First-principles data

| crystal | system | theory | remark | change in ionisation energy from the bare film (from the bulk band edge, mean of both faces) [eV] |
|---|---|---|---|---|
| a free-standing (011) film of 6 cation layers cut from polar orthorhombic (Pca21) ZrO2 | polar axis c, with 1 × (OH⁻ added on the positive face and H⁺ added on the negative face) per 38 Å² cell | HSE06 on r2SCAN+rVV10 geometries | not checked against measurements; the bare film is only metastable; sensitive to the arrangement of H | 0.25 |
| a free-standing (100) film of 6 cation layers cut from non-polar orthorhombic (Pbcn) Hf0.5Zr0.5O2 | indexed on a 4.9 × 5.7 × 5.2 Å cell, Hf and Zr in alternate planes, with 1 HF taken up on each face per 30 Å² cell | one-shot HSE06 on r2SCAN+rVV10 orbitals and geometries | not checked against measurements; the bare film is only metastable; sensitive to the arrangement of H | 0.32 |